First-principles data

According to N12, Ta2W2MoS10 (Cm) has a density of electronic states g(E) within roughly 0.4 eV on either side of the Fermi level of 0.250 states/eV per atom.